Simulation summary

At the r2SCAN level, Zn substituting for In (next to 4 As) in In5As3S3 in Pm (1 in 15) (remark: doubtful) shows a total magnetization of the cell of 0.433 μB and a highest spin moment of any atom of 0.071 μB.
According to PBEsol, a (010) film of ScPdAu4 (about 9 Å thick (on the ordered crystal's own axes), with Cu for the outermost Au) has an electronic DOS in a window of about ±0.2 eV centered on the Fermi energy of 0.524 states/eV per atom.
At the HSE06 level, a BaPdCuSb$_2$(100) slab in P4/nmm, #129 (7.0 Å thick film) shows a work function φ of 4.1 eV.
At the r2SCAN+D3(BJ)-ATM level, neutral antisite In on the P sublattice (next to 1 Ga and 3 In) in In$_7$GaP$_4$As$_4$ in Pmm2, #25 (32-atom supercell, elemental reference states) (remark: doubtful) shows a formation energy E$_f$ of 2.4 eV.
At the HSE06 level, a Rb$_2$Li$_2$PbO$_4$(010) slab in C2/m, #12 (5.1 Å thick film) shows a theoretical electronic band gap of 0.0 eV.
According to LDA+SOC, a NbW(010) slab in Cmmm, #65 (6.8 Å thick film) has a work function φ of 4.9 eV.
At the r2SCAN+D3(BJ) level, a neutral Pt monovacancy (site 5 of 5) in Pt$_5$SSe$_8$Te in P3m1, #156 (45-atom host supercell) shows an electronic DOS in a window of about ±0.4 eV centered on the Fermi energy of 0.267 states/eV per atom.
At the rVV10 level, NbSe$_5$ in Cmcm, #63 shows a heat of formation of -0.4 eV atom⁻¹.
According to BEEF-vdW, Ga$_2$Si$_2$O$_7$ in P2$_1$/c, #14 (remark: doubtful) has a hole eff. mass (directional harmonic avg.) of 5.000 m0.
According to r2SCAN, CaCoO in P42/mmc has a magnetization M of 0.3 Bohr magnetons per atom.
At the PBEsol level, the (001) surface of MgInBr3 in Pnma (22.7 Å film) shows an E$_{surf}$ of 0.1 J m⁻².
According to LDA, Sc$_3$P$_2$Bi in P6$_3$/mmc, #194 has an electronic DOS in a window of about ±0.4 eV centered on the Fermi energy of 0.395 states/eV per atom.
At the HSE03 level, a hexagonal Ni$_3$Sn(10$\bar{1}$0) slab (9.1 Å thick film) shows a work function φ of 4.4 eV.
At the r2SCAN level, a PbCdOCl$_2$(010) slab in P2$_1$/c, #14 (12.1 Å thick film) shows an ionization potential (IP) of 7.2 eV.
At the BEEF-vdW level, a (10-10) film of CrGe (about 12 Å thick) shows an electronic DOS in a window of about ±0.2 eV centered on the Fermi energy of 0.964 states/eV per atom.
At the PET-MAD-S 1.6 (machine-learned potential) level, Ra$_2$SrPo$_3$ in P$\bar{3}$m1, #164 shows a B$_0$ of 31 GPa.